Calculated properties

(11-20)-oriented CsMgTlCl$_6$ surface in #149, 13.3 Å film by HISS+SOC → computed band-gap energy 3.76 eV
AsTe$_2$ in #12 by r2SCAN meta-GGA → computed band-gap energy 0.42 eV
Ag2GeS2Te in Imm2, (010) surface, 11.9 Å film by r2SCAN meta-GGA → computed band-gap energy 0.52 eV
BiSb3P4S4 in P1 by evGW@r²SCAN → computed band-gap energy 1.76 eV
(110)-oriented CoAu$_5$ surface in #123, 8.1 Å film by HSE06 hybrid DFT → computed band-gap energy 0.00 eV
Ga2NP in Pmc21, (110) surface, 9.1 Å film by r²SCAN+D3(BJ)-ATM → computed band-gap energy 1.75 eV
Zr2PdGe2 in P4/mbm by DFT-LDA → computed band-gap energy 0.00 eV
InGaF$_6$ in #148 by HSE06 hybrid DFT → computed band-gap energy 6.90 eV
(101)-oriented Nb$_5$Pd$_4$Au surface in #123, 11.1 Å film by r²SCAN+D3(BJ) → computed band-gap energy 0.00 eV
Bi$_3$Sb$_3$S$_2$Te$_7$ in #1 by optB86b-vdW → computed band-gap energy 0.67 eV
(110)-oriented RhPdZnAl surface in #99, 10.7 Å film by HSE12s → computed band-gap energy 0.00 eV
Zr$_3$S$_2$Te$_2$Se$_2$ in #1 by DFT-LDA → computed band-gap energy 0.00 eV
(101)-oriented scheelite-type LiBiF$_4$ surface, 9.6 Å film by HSE06 hybrid DFT → computed band-gap energy 6.37 eV
Ag$_4$Zn$_5$Al in #123 by HSE06 hybrid DFT → computed band-gap energy 0.00 eV
(010)-oriented Zr$_3$Pt$_3$ZnAl$_2$ surface in #38, 6.1 Å film by HSE06 hybrid DFT → computed band-gap energy 0.00 eV
(110)-oriented Al$_2$NP surface in #26, 12.0 Å film by DFT (PBEsol) → computed band-gap energy 1.52 eV
Fe2Pd8Au in C2/m, (100) surface, 13.2 Å film by HSE12 → computed band-gap energy 0.00 eV
Hf$_3$C in #182 by rMS-RPBEl → computed band-gap energy 0.00 eV
(010)-oriented RhNbO$_4$ surface in #13, 17.1 Å film by HSE06 hybrid DFT → computed band-gap energy 2.22 eV
(010)-oriented Cd$_3$SSe$_2$ surface in #9, 19.1 Å film by r2SCAN meta-GGA → computed band-gap energy 1.48 eV
Ti$_3$WRu$_2$, slab model of the (110) surface, about 9 Å thick, with Co for the outermost Ru by DFT (PBEsol) → computed band-gap energy 0.00 eV
ZrTa$_2$Ir$_2$Ga$_2$ in #166 by r²SCAN+SOC → computed band-gap energy 0.00 eV
(001)-oriented PbO$_2$ surface in #62, 5.6 Å film by HSE06 hybrid DFT → computed band-gap energy 1.28 eV; vs expt.: bulk PbO2 (β, P42/mnm): optical gap 1.7 eV
CaLaAgTe3 in Cmcm by DFT (PBEsol) → computed band-gap energy 0.83 eV
Cd$_2$SnBr$_6$ in #12, freestanding sheet, 1 layer by HISS+SOC → computed band-gap energy 3.93 eV
(100)-oriented Mg$_5$S$_4$Se surface in #139, 3.7 Å film by HSE06 hybrid DFT → computed band-gap energy 2.65 eV
Al12Si in Im-3, (001) surface, 11.4 Å film by HSE06 hybrid DFT → computed band-gap energy 0.00 eV
Ni2Ga2Al, (11-20) film, about 8 Å thick (on the ordered crystal's own axes), with Si for the outermost Al by r2SCAN meta-GGA → computed band-gap energy 0.00 eV
CoNi5 in Cmmm, (100) surface, 10.4 Å film by HSEsol → computed band-gap energy 0.00 eV
(100)-oriented YCuOSe surface in #129, 7.7 Å film by r²SCAN+D3(BJ)-ATM → computed band-gap energy 1.39 eV; vs expt.: bulk YCuOSe (tetragonal, P4/nmm): optical gap 2.58 eV (powder, direct, diffuse reflection)
(010)-oriented HfCoSi surface in #62, 5.7 Å film by DFT-LDA → computed band-gap energy 0.00 eV
MgLaCu$_2$, slab model of the (10-10) surface, about 8 Å thick, with Ag for the outermost Cu by HSE03 → computed band-gap energy 0.00 eV